Calculated properties

Calculations on vanadium (V, which isn't a vacancy) on C's site in C (Fd-3m) (charge +1, atom: C with 3 C at 1.54 Å and 1 V at 2.07 Å, 2.1 Å from the defect) with r2SCAN ΔSCF (remark: such values missed their lab check; one k-point can split like atoms by about 0.3 eV) yield a C 1s core-level shift relative to the perfect crystal of -0.65 eV, an initial-state component of the carbon 1s XPS chemical shift, referenced to the defect-free host of -0.25 eV and a final-state term of the C 1s CLS (referenced to the defect-free bulk) of -0.40 eV.
With r2SCAN molecular dynamics, we obtain for one impact of a neutral 15 eV Ar atom on amorphous Al₂O₃ bearing F, in a rearranged configuration (incident along the normal, on a line that passes 1.32 Å from F 0.7 Å above the top and 1.45 Å from Al 0.5 Å below the top, slab at 0 K) (remark: one trajectory, not a mean; a learned potential made the glass) a final KE of the retained atoms (t = 253 fs) of 3.75 eV, a potential energy change at the end of the simulation (253 fs) of 4.55 eV and a time-integrated power lost through damping to the surrounding solid at the end of the 253 fs trajectory of 4.18 eV.
Calculations on substitutional La_Si near the interface of SiO₂ on a Si₃N₄ substrate (1.8 Å into the amorphous SiO2 from interface 2, at a site bonded to 1 N + 3 O) with hybrid DFT (HSE06) (remark: one site in one model) yield a total spin magnetic moment (q = 0) of 1 Bohr magnetons, a closest-neighbor bond length of the La atom, to O, charge state 0 of 2.203 Å, an IAO atomic charge of La for the defect in charge state 0 of 1.19 e and a largest local magnetic moment by Hirshfeld analysis, on N, charge state 0 of 0.62 Bohr magnetons.
Calculations on a slab model of the monoclinic Hf₀.₅Zr₀.₅O₂ (001) surface (P21/c, free-standing, 6 cation layers) (Hf and Zr in alternate planes, 2×1 cell, bare, doped with 1 Y for Hf and 1 interstitial H per 53 Å² cell, dopants in the outermost cation layer at the face with the lower vacuum level before doping) with LDA on r2SCAN+rVV10 geometries (remark: the same calculation in r2SCAN+rVV10 missed its lab check) yield an Y segregation energy relative to the slab centre (negative if favourable) of -1.670 eV per Y.
With HSE06-D3(BJ) on r2SCAN+rVV10 geometries, we obtain for HfSSe (Se/Hf/S, bottom to top) atop monolayer HfSe₂, AbC AcB stacking (sites lettered from the bottom, anions in capitals, strained to a common lattice) (remark: not checked against measurements) a potential step (top vacuum minus bottom vacuum) of 115.1 mV.
With hybrid DFT (HSE06), we obtain for Li on Zn's site next to interstitial F in InGaZnO4 (P2/m) (Ga and Zn ordered in rows, charge -1, spin 1/2, about C1 symmetry, nucleus: Ga with 1 F at 1.87 Å and 5 O at 1.90 to 2.14 Å, 2.14 Å from the atom with the most spin) a C_Q(⁶⁹Ga) of -25.7 MHz, an EFG asymmetry parameter η of 0.76, a site spin magnetisation (Voronoi-cell integration) of -0.004 electrons, a net s-electron spin within the atom's projector augmented-wave sphere of -0.002 electrons, a N_p↑ − N_p↓ in the atom's PAW sphere of -0.003 electrons and a d-projected spin magnetization within the atom's PAW sphere of 0.001 electrons.
Calculations on cubic rocksalt (B1) Al₀.₇₅Sc₀.₂₅N with zinc and titanium substituting 8.33% and 8.33% of the cations, respectively (stress-free, one quasi-random Al28Sc12Ti4Zn4N48 cell) with r2SCAN+rVV10 yield an effective coordination number of Ti of 5.8, an average length of bonds to Ti of 2.072 Å, an effective coordination number of N of 5.7 and an average length of bonds to N of 2.090 Å.
With harmonic transition-state theory on RPBE//rev-vdW-DF2, we obtain for surface decomposition of CH₃N(CH₃)CH₂C(CH₃)O* to CH₃CCH₂N(CH₃)CH₃* + O* on the Al termination of NiAl(100) a log10 of the forward rate constant in s⁻¹ at 200 °C of 5.2, a log10 of the forward rate constant in s⁻¹ at 300 °C of 6.7, a log10 of the forward rate constant in s⁻¹ at 400 °C of 7.7, a log10(k_rev/s⁻¹) at 300 °C, per site at unit coverages of -3.3 and a log10 of the reaction probability per incident gas molecule at 300 °C of 0.0.
With HSE06 ΔSCF on r2SCAN+rVV10 geometries, we obtain for a C atom (bonded to 3 H and O) of intact adsorbed MeOH on (0001)-oriented AlN with three-quarters of a monolayer of fluorine atoms, referenced to the topmost aluminum layer (coverage 1.00 per nm²) (remark: not checked against measurements; the slab has an unscreened polarization field; a bond of the surface opens) a C 1s binding energy shift relative to C bonded to 3 H and O in gas-phase methanol of 0.26 eV.
With G0W0@ωB97X-D3(BJ)//ωB97X-D3(BJ), we obtain for gaseous In(NH2)(NHtBu)2 (name: amidobis(tert-butylamido)indium) a binding energy of occupied level 1 counted down from the HOMO, degenerate levels counted once of 8.1 eV.
With LC-ωPBE-D3(BJ)/SMD//B3LYP-D4, we obtain for the aqueous cleavage of the Si-N bond of Si(NHSiH3)(NH2)2-NH2 (a cluster model of silicon nitride) by F⁻ with NH4⁺ (3 further explicit waters, etchant at 1 mol/L, its parts already together, associative path) (remark: this method missed its lab check; the change with temperature is unreliable; ωB97M-V's Si-N barriers are far below those from measured etch rates) a decadic logarithm of the Eyring–Polanyi rate per bond in s⁻¹ at 80 °C with the pre-formed etchant complex at 1 mol dm⁻³ of 5.4.
With PBEsol at r2SCAN's lattice, we obtain for the In–N complex (InSn–NO) in alpha-SnO (charge 0, Cs symmetry, local vibrational mode: the highest of 2) (remark: its lab check passed, but had no case like this) a wave number within the harmonic approximation of 558 cm-1.
Calculations on CO adsorbed on bare NiO(100) (coverage 0.73 per nm², intact) with r2SCAN+rVV10 (remark: not checked against measurements; no Hubbard U) yield an E_slab+ads − E_slab − E_ads,free of -0.87 eV.
Calculations on HCOOH(ads) → CHOH(ads) + O(ads) on Rh(211) at a CH₂CHCH₂ precoverage of 2.8 nm⁻² (1.07 nm² cell) with RPBE//rev-vdW-DF2 (remark: the layer rearranges into a higher form than its reference, and a lower one may exist; the barrier may be too high, as the path starts above the reactants' lowest state) yield a reverse reaction barrier with respect to separately adsorbed products of 0.93 eV.
With optB88-vdW//rev-vdW-DF2, we obtain for PF3 adsorbed on Al/Rh-terminated RhAl(110) precovered with 5.9 Al(CH3) per nm² (1.01 nm² cell) (remark: the same calculation in rev-vdW-DF2 missed its lab check on clean surfaces; the layer rearranges into a higher form than its reference, and a lower one may exist) a chemisorption or physisorption energy (negative if bound) of -0.88 eV and a weakening of adsorption relative to the clean surface (positive if weaker) of 0.82 eV.
Calculations on the reaction Ni(Me-amd)* → Ni(CH3NC(CH3)NCH2)* + H* on Ni/Si-terminated NiSi(010) (axes b < a < c) (Me-amd: N,N'-dimethylacetamidinate) with harmonic transition-state theory on RPBE//rev-vdW-DF2 yield a log10 of the forward rate constant in s⁻¹ at 200 °C of -0.2, a log10 of the forward rate constant in s⁻¹ at 300 °C of 2.0, a log10 of the forward rate constant in s⁻¹ at 400 °C of 3.6 and a log10(k_rev/s⁻¹) at 300 °C, per site at unit coverages of -4.1.